Calculated properties

With r2SCAN meta-GGA, we obtain for Sr2AgCuS4 [C2/m] a cell length a of 8.149 angstrom, a cell parameter along the b axis of 11.14 angstrom, a lattice constant c of 4.228 angstrom, a crystal density of 4.111 g/cm³, an average distance from each atom to its closest neighbor of 2.471 angstrom and a conventional-cell β of 90.92 °.